Computed values

Formula & Space group & System & Functional & Remark & a$_{iso}$(⁶⁷Zn) [MHz] & ⁶⁷Zn dipolar hyperfine coupling T (A∥ = a$_{iso}$ + 2T) [MHz] \\
\hline
wurtzite ZnO & P63mc & Cu on Zn's site next to Na on Zn's site, charge -1, spin 1/2, about Cs symmetry, nucleus: Zn with 4 O at 1.95 to 1.98 Å, 3.25 Å from the atom with the most spin, mean of 2 alike & DD-PBE0 on HSE06 geometries & the isotropic part lacks core polarization & -1.36 & 0.10 \\